{"compound": "CoInRhSc", "space_group": "F-43m, no. 216", "system": "Ag atom occupying an In lattice site, on 1 of 8 sublattice sites", "method": "rev-vdW-DF2", "average DOS within approximately ±0.4 eV of the Fermi level [states/eV per atom]": 0.596}
{"compound": "Ge3Rh6SiSr", "space_group": "P-6m2, no. 187", "system": "Sb atom occupying a Si lattice site, on 1 of 6 sublattice sites", "method": "r2SCAN+D3(BJ)-ATM", "average DOS within approximately ±0.4 eV of the Fermi level [states/eV per atom]": 0.381}
{"compound": "Al5Ti", "space_group": "C2/m, no. 12", "system": "Ga atom occupying an Al lattice site (site 1 of 3), on 1 of 30 sublattice sites", "method": "BEEF-vdW", "average DOS within approximately ±0.4 eV of the Fermi level [states/eV per atom]": 0.637}
{"compound": "CNZr6", "space_group": "P-31c, no. 163", "system": "neutral N interstitial, periodic cell with 32 atoms", "method": "DFT (PBEsol)", "average DOS within approximately ±0.4 eV of the Fermi level [states/eV per atom]": 0.886}
{"compound": "Se2Ta", "space_group": "P-6m2, no. 187", "system": "Sr atom occupying a Ta lattice site (site 3 of 3), on 1 of 16 sublattice sites", "method": "rVV10", "average DOS within approximately ±0.4 eV of the Fermi level [states/eV per atom]": 0.659}
{"compound": "TaWS4", "space_group": "R3m", "method": "rVV10", "average DOS within approximately ±0.4 eV of the Fermi level [states/eV per atom]": 0.357}
{"compound": "Mo3Ta2", "space_group": "P4/mmm, no. 123", "method": "DFT-LDA", "average DOS within approximately ±0.4 eV of the Fermi level [states/eV per atom]": 0.622}
{"compound": "ordered Sn2CdTe1.5S1.5", "space_group": "Amm2, no. 38", "method": "HISS", "average DOS within approximately ±0.4 eV of the Fermi level [states/eV per atom]": 0.069}